Simulation summary

Crystal  Symmetry  Case  Theory  Remark  Result
anti-CdI2-type tantalum hemicarbide  -  under biaxial strain of -1.2% in the (0001) plane  PET-MAD-S 1.6 (machine-learned potential)  -  elastic strain energy 5.613 meV per atom; average in-plane stress (tensile positive) -5.436 GPa
ReLi₂Cl₆  R3̄  -  optB86b-vdW  not the ground state  maximum site-projected spin moment 2.331 μ_B